Computed values

* CdInTeSe (No. 123), +3% strain applied along the [110] axis: DFT (PBEsol) density of states within about 0.2 eV of the Fermi level 0.226 states/eV per atom, mean Fermi velocity 11.35 10⁵ m/s, energy relative to the unstrained cell 5.733 meV/atom, uniaxial stress, positive in tension 2.401 GPa
* LuIn3 (No. 221): DFT (PBEsol) density of states within about 0.2 eV of the Fermi level 0.417 states/eV per atom, shear modulus (Hill average) 28.38 GPa, Young's modulus (Hill average) 74.15 GPa, elastic constant C11 98.27 GPa, elastic constant C12 46.50 GPa, elastic constant C44 30.19 GPa
* Ca2TiGeN4 (No. 82), -3% strain along [100], no Poisson relaxation: PET-OMAD-S+D3(BJ) (machine-learned potential) energy relative to the unstrained cell 10.74 meV/atom, uniaxial stress, positive in tension -8.943 GPa
* K2TaSbO6 (No. 123): DFT (LDA) (remark: doubtful: the gap is so narrow that the bands may be inverted) electron effective mass 0.21 m_e
* Pb2Mn2PAs (No. 25): DFT (PBE) (remark: doubtful) lattice constant c 7.625 Å
* WMo2 (No. 164), +2.4% strain applied along the [0001] axis: DFT (PBEsol) lowest optical phonon at the zone centre (negative if imaginary) 182.0 cm⁻¹
* Li2MgMn3O8 (No. 166), +1.2% strain applied along the [0001] axis: DFT (PBEsol) volume 9.8 Å³/atom
* Co3CdN (No. 221): DFT (PBE) magnetic moment 0.70 μB/atom
* In3Ga4AlN8 (Pm): PET-OMat-S (machine-learned potential) bulk modulus 147 GPa
* W2S3Se (No. 164): PBE+D3(BJ) volume 18.0 Å³/atom
* V2Mo2S5Se3 (No. 156): PBE+D3(BJ) magnetic moment 0.13 μB/atom
* GaB4As5 (No. 8): PET-OMAD-S (machine-learned potential) shear modulus (Hill average) 84.55 GPa, Young's modulus (Hill average) 203.9 GPa, Poisson's ratio (Hill average) 0.206, Vickers hardness (empirical estimate) 12.77 GPa, longitudinal speed of sound in a polycrystal 6.526 km/s, transverse speed of sound in a polycrystal 3.972 km/s